Simulation summary

I substituting for Se in a sheet of VSe2 (4.17% I) was studied in HISS, where its net spin magnetic moment per cell equals 13 μB and its maximum site-projected spin moment equals 1.787 μB.

Neutral H at an interstitial site in Mo₅NbTaP₇ [P3m1, no. 156] (42 atoms per supercell, pure elements as reference) was studied in DFT (r2SCAN), where its ΔE_f equals 0.00 eV.

Fe on a lattice site in alpha-Sn [Fd3̄m, no. 227] (with 12.5% iron) was studied in hybrid DFT (HSE06), where its near-Fermi-level density of states (DOS, window half-width ≈ 0.4 eV) equals 0.293 states/eV per atom, its spin polarization near the Fermi level equals 45.97 %, its net spin magnetic moment per cell equals 3.999 μB and its maximum site-projected spin moment equals 3.644 μB.

GaMg₃Ca₂ [R3̄m, no. 166] was studied in DFT-PBEsol, where its elastic stiffness coefficient c33 equals 72.37 GPa, its elastic stiffness coefficient c44 equals 23.13 GPa and its ν_H equals 0.235.

Within DFT-PBEsol, Ga₄Pt₃PdLa₃ [Imm2, no. 44] is found to have a V/N of 20.7 Å³/atom.

ordered SrPtGa₀.₅Al₀.₅ [Ibam, no. 72] was studied in hybrid DFT (HSE06), where its calculated bandgap equals 0.00 eV.

Within HISS, the (100) facet of ordered Cd₀.₂Hg₀.₄Zn₀.₄Se [I4̄m2, no. 119] (4.2 Å thick layer) is found to have a calculated bandgap of 2.62 eV.

Within hybrid DFT (HSE06), the (100) surface of TaSn2 [Fddd] (8.4 Å film) is found to have a calculated bandgap of 0.00 eV.

Within PET-OMat-S (machine-learned potential), CuCo₂Hf₃ [P4/mmm, no. 123] is found to have a bulk modulus K of 139 GPa.

P replacing O in Ca₃BSbO₃ [P6₃/mmc, no. 194] (substitution level 1/18) was studied in DFT (r2SCAN), where its lattice constant a equals 5.225 angstrom, its lattice parameter c equals 12.76 angstrom, its avg. dopant–NN distance equals 1.842 angstrom and its volume change per atom equals 4.097 %.

A (112̄0)-oriented film of AlZn₄Pt₂Si (film thickness ~10 Å, plane indexed on the ordered lattice, Rh replacing the outermost Pt atoms) was studied in hybrid DFT (HSE06), where its calculated bandgap equals 0.00 eV.

The (110) facet of SnRh₂Y₃ [P4/mmm, no. 123] (9.5 Å thick layer) was studied in HISS, where its E_vac − E_F equals 3.55 eV.

The (100) facet of Al₂ZnCu₂ [Pmmn, no. 59] (4.1 Å thick layer) was studied in HISS (remark: doubtful: it includes the strain energy of another functional's geometry), where its γ_surf equals 1.26 J/m².

Within HISS, LiRuPb2O6 [P21/c] is found to have a maximum site-projected spin moment of 1.672 μB.

Within HSE06+D3, ordered PtS₁.₅Se₀.₅ [P2₁/m, no. 11] is found to have an average interlayer spacing of 5.249 angstrom.

Within DFT (r2SCAN), AgZnSr₈ [Cmmm, no. 65] is found to have a bulk modulus K of 16 GPa.

Neutral antisite Bi on the Y sublattice in Bi₃Y₄ [I4̄3d, no. 220] (Y-rich environment, 28 atoms per supercell) was studied in TM (remark: doubtful: it includes the strain energy of another functional's geometry), where its ΔE_f equals 3.44 eV.

In6P5As [P-4m2] was studied in hybrid DFT (HSE06), where its calculated maximum bandgap in the neighbourhood of the Fermi energy equals 1.176 eV and its calculated energy separation between the highest filled and lowest empty states equals 1.176 eV.

A neutral W vacancy (next to 3 Se and 3 Te) in ordered WS₀.₅SeTe₀.₅ [P3m1, no. 156] (24 atoms per supercell, pure elements as reference) was studied in rev-vdW-DF2, where its ΔE_f equals 2.95 eV.

A neutral Mg vacancy in Mg3PtPd2Zn3 [P-62m] (27-atom cell) was studied in rMS-RPBEl, where its near-Fermi-level density of states (DOS, window half-width ≈ 0.4 eV) equals 0.337 states/eV per atom.

MgPbSnSe3 [P3m1] was studied in r2SCAN+rVV10, where its calculated maximum bandgap in the neighbourhood of the Fermi energy equals 0.314 eV and its calculated energy separation between the highest filled and lowest empty states equals 0.314 eV.

Fe replacing Pt in Cu₉NiPt₂ [P3̄m1, no. 164] (substitution level 1/6) was studied in DFT-PBEsol, where its energy of substitution equals 1.30 eV.

AlIn₂As₃ [Cmc2₁, no. 36] was studied in DFT-PBEsol, where its V/N equals 26.2 Å³/atom.

A freestanding sheet of MnC₂O₆ [R3̄, no. 148] (4 ML) was studied in rVV10, where its magnetization M equals 0.33 Bohr magnetons per atom.

The (110) facet of AlZnIr₂ [Fm3̄m, no. 225] (8.5 Å thick layer) was studied in HISS+SOC, where its near-Fermi-level density of states (DOS, window half-width ≈ 0.2 eV) equals 0.267 states/eV per atom.

Within hybrid DFT (HSE06), LiPoO₂Br [P2₁/m, no. 11] is found to have a lattice constant a of 6.378 angstrom, a cell length b of 4.085 angstrom, a lattice parameter c of 7.204 angstrom, a mass density of 5.801 g cm⁻³, an avg. NN distance r_NN of 2.134 angstrom and a β (conventional cell) of 90.71 °.

Neutral antisite Sn on the Fe sublattice (next to 12 Fe and 2 Sn) in SnFe₅ [P3̄m1, no. 164] (36 atoms/cell) was studied in DFT (r2SCAN), where its near-Fermi-level density of states (DOS, window half-width ≈ 0.4 eV) equals 0.533 states/eV per atom, its spin polarization near the Fermi level equals -37.00 %, its net spin magnetic moment per cell equals 73.05 μB and its maximum site-projected spin moment equals 2.722 μB.

Sn₂TeSeO₁₀ [C2, no. 5] was studied in hybrid DFT (HSE06), where its photon energy at which the absorption coefficient reaches 10 μm⁻¹ equals 4.664 eV, its R(589 nm) equals 7.878 %, its 589 nm refractive index equals 1.780, its 589 nm extinction coefficient equals 0.000, its 193 nm refractive index equals 1.824 and its 193 nm extinction coefficient equals 0.420.

Within DFT-PBEsol, neutral C at an interstitial site in In₂CuPt₉ [P4/mmm, no. 123] (24 atoms/cell) is found to have a near-Fermi-level density of states (DOS, window half-width ≈ 0.4 eV) of 0.702 states/eV per atom.

Au replacing Co in CoTa₂ [I4/mcm, no. 140] (substitution level 1/8) was studied in DFT (r2SCAN), where its energy of substitution equals 0.77 eV.

A neutral Cu vacancy in ordered W₀.₅Mo₁.₅CuAl₅ [Cmmm, no. 65] (32 atoms/cell) was studied in DFT (r2SCAN), where its near-Fermi-level density of states (DOS, window half-width ≈ 0.4 eV) equals 0.151 states/eV per atom.

Within hybrid DFT (HSE06), a (110) film of PbSbO2I (about 11 Å thick (on the ordered crystal's own axes)) is found to have an ionization potential of 6.43 eV.